First-principles data

| Crystal | Space group | Case | Functional | Result |
|---|---|---|---|---|
| orthorhombic PtIrCr$_{2}$ | Pmm2 | 193Ir Mössbauer parameters | DFT (r2SCAN) | Ir IS vs. Ir metal 0.90 mm/s |
| trigonal SnAlSrH | P3m1 | - | DFT (r2SCAN) | E$_{f}$ -0.5 eV atom⁻¹ |
| Sc2MgInN | P4/mmm | - | DFT (r2SCAN) | density of states at the Fermi level 0.096 per eV per atom |
| rhombohedral VSe$_{2}$ | R3m | - | r²SCAN+rVV10 shifted to the HSE06 gap | refractive index at 589 nm (E ⊥ c) 3.96; index of refraction along c at a wavelength of 589 nm 4.08 |